Computed values

According to HSE12, bismuth replacing tin in Zr2Sn (P4/nmm) (1 in every 8 substituted) has an average DOS within approximately ±0.4 eV of the Fermi level of 0.566 states/eV per atom.